| Crystal | Symmetry | System | Functional | Remark | Result |
|---|---|---|---|---|---|
| beta-PbO<sub>2</sub> | - | - | sX-LDA | - | calculated energy of the lowest unoccupied state relative to the highest occupied state 0.000 eV |
| Sr<sub>4</sub>P<sub>2</sub>ClBr | #10 | - | PET-OMAD-S (machine-learned potential) | - | G<sub>Hill</sub> 19.62 GPa; VRH Young's modulus 48.59 GPa; Poisson's ratio from the Hill-averaged bulk and shear moduli 0.238; longitudinal wave speed c<sub>L</sub> in a polycrystal 3.942 km/s; transverse elastic wave velocity in the polycrystal 2.311 km/s; θ<sub>D</sub> from elastic constants 246.0 K |
| YFeAl<sub>4</sub> | #51 | (0 0 1) slab, 13.3-Å-thick slab | DFT (r2SCAN) | - | vacuum work function 3.63 eV |
| Ga<sub>7</sub>Te<sub>10</sub> | #155 | - | HISS | - | calculated largest gap near E<sub>F</sub> 1.860 eV; calculated energy of the lowest unoccupied state relative to the highest occupied state 1.860 eV |
| Zr<sub>4</sub>RuRh | #123 | (1 0 1) slab, 12.5-Å-thick slab | r2SCAN+SOC | - | density of electronic states g(E) within roughly 0.2 eV on either side of the Fermi level 0.823 states/eV per atom |
| Mg<sub>2</sub>PdSn<sub>2</sub> | - | (101) surface slab, thickness ≈ 9 Å, indices referred to the ordered cell | optB88-vdW | - | density of electronic states g(E) within roughly 0.2 eV on either side of the Fermi level 0.227 states/eV per atom |
| Sc<sub>4</sub>PdGa<sub>3</sub> | #25 | - | vdW-DF2 | - | density of electronic states g(E) within roughly 0.4 eV on either side of the Fermi level 0.842 states/eV per atom |
| D88 Ti<sub>5</sub>Si<sub>3</sub> | - | Li substitutional on Ti (15-fold site), 1 of 20 replaced | mBEEF | - | density of electronic states g(E) within roughly 0.4 eV on either side of the Fermi level 0.630 states/eV per atom |
| ZrSnS<sub>4</sub> | - | neutral antisite S on the Sn sublattice in a sheet, 36 atoms per supercell | DFT (r2SCAN) | doubtful | ionization energy 6.94 eV |
| Sr<sub>3</sub>NbTi<sub>2</sub>O<sub>9</sub> | #164 | neutral antisite Ti on the Sr sublattice (site 2 of 2), 30-site supercell, all Δμ = 0 relative to the elemental phases | MACE-MPA-0 (machine-learned potential) | - | E<sub>f</sub> 3.65 eV |
| Zr2BiAs | P63/mmc | - | DFT (r2SCAN) | - | density of electronic states g(E) within roughly 0.4 eV on either side of the Fermi level 0.328 states/eV per atom |
| YMn₂Al₂C | P4/mmm, tetragonal | neutral V_{Al}, 24-atom supercell | DFT (r2SCAN) | - | mean outward relaxation of the nearest neighbours around the defect 0.005 Å; largest displacement of a host atom 0.068 Å |